Computed values

compound & case & theory & remark & initial-state O 1s binding-energy shift (relative to its element's mean in the defect-free film) [eV] & initial-state O 1s binding-energy shift (relative to the same atom without the defect) [eV] \\
\hline
Ga-Zn-O in the amorphous phase (Ga:Zn at. ratio 1:2) & O atom (bonded to 2 Ga and 1 Zn; 3.06 Å from the defect) at an O vacancy (charge 0; the missing O was bonded to 1 Ga and 3 Zn; nearest metals Zn at 1.5 Å, Ga at 1.7 Å, Zn at 2.2 Å, Zn at 2.2 Å and Zn at 3.3 Å) & r2SCAN & not checked against measurements; a learned potential made the glass; with the core hole its sign may differ & -0.23 & -0.22 \\